Within rev-vdW-DF2, Mo(CH3NCH2)(N(CH3)2)3 adsorbed on Mo(321) (remark: some starts fell apart, so it may be short-lived) is found to have a shortest adsorbate-surface Mo-Mo bond length of 2.60 angstrom, a closest C(ads)–Mo(surf) contact of 2.30 angstrom, a closest N(ads)–Mo(surf) contact of 2.08 angstrom, a longest molybdenum-nitrogen bond length in the adsorbate of 2.13 angstrom and a longest carbon-nitrogen bond length in the adsorbate of 1.48 angstrom.